formula  case  theory  remark  vacuum-level difference ΔE_vac between the two sides (absolute value) [eV]
a free-standing (010) film of 10 cation layers cut from β (C2/m) Ga2O3  indexed on a 12.2 × 3.0 × 5.8 Å cell, with 7 HF taken up on each face per 69 Å² cell  LDA on r²SCAN+rVV10 geometries  not checked against measurements; sensitive to the arrangement of H  0.00
slab model of the orthorhombic Pca21 HfO2 (110) surface (free-standing, 8 cation layers)  polar axis c, with 3 HF taken up on each face per 36 Å² cell  PBEsol on r²SCAN+rVV10 geometries  not checked against measurements; sensitive to the arrangement of H  0.00